Computed values

Task: estimate the HSE result for Na substituting for Rb in RbI3 (Pnma) (1 in 8).
Answer: calculated widest band gap in the vicinity of the Fermi level 2.681 eV and calculated energy gap between occupied and unoccupied states 2.681 eV

Q: What does HSE06+D3(BJ) give for a neutral He interstitial in VAl2Cl8 (C2/c) (44-atom cell)?
A: The calculated widest band gap in the vicinity of the Fermi level is 4.541 eV, the calculated energy gap between occupied and unoccupied states is 4.541 eV, the M$_{tot}$ per cell is 12 Bohr magnetons and the maximum spin magnetic moment on a single atom is 2.665 Bohr magnetons.

Task: estimate the TASK result for Pb substituting for Tl (PbTl) (site 1 of 2) in NaTl$_2$BiI$_6$ (R3) (25% Pb).
Answer: calculated widest band gap in the vicinity of the Fermi level 1.700 eV and calculated energy gap between occupied and unoccupied states 1.345 eV

Task: estimate the GGA-PBEsol result for As substituting for S (AsS) (next to 2 Cd and 2 Mg) in Mg$_2$CdZn$_2$S$_5$ (I$\bar{4}$m2) (1 in 25).
Answer: calculated widest band gap in the vicinity of the Fermi level 1.435 eV and calculated energy gap between occupied and unoccupied states 0.350 eV

Q: What does HSE give for a neutral Zn-on-Cd antisite (site 1 of 2) in MgCd2Zn3O6 (Pm) (24-atom cell)?
A: The calculated widest band gap in the vicinity of the Fermi level is 2.018 eV and the calculated energy gap between occupied and unoccupied states is 2.018 eV.

Task: estimate the r2SCANh result for cristobalite-like GeSe2 (I-42d).
Answer: calculated widest band gap in the vicinity of the Fermi level 2.280 eV and calculated energy gap between occupied and unoccupied states 2.280 eV
As measured, GeSe2 (amorphous) has an optical gap of 2.18 eV (298 K, Tauc gap).

Q: What does N12 give for RbZnInAs2 (C2/m)?
A: The calculated widest band gap in the vicinity of the Fermi level is 0.393 eV and the calculated energy gap between occupied and unoccupied states is 0.393 eV.

Task: estimate the HSE result for N substituting for O (NO) (site 2 of 3) in Li$_2$FeAlO$_4$ (Pmn2$_1$) (1 in 16).
Answer: calculated widest band gap in the vicinity of the Fermi level 2.357 eV, calculated energy gap between occupied and unoccupied states 2.357 eV, M$_{tot}$ per cell 19 Bohr magnetons and maximum spin magnetic moment on a single atom 4.131 Bohr magnetons